First-principles data

Compound & Symmetry & Case & Method & Remark & top zone-centre optical mode [cm^-1] \\
\hline
Ba2TaO4 & I4/mmm, #139 & at p = 2 GPa & MACE-MPA-0 (machine-learned potential) & without LO-TO splitting & 490 \\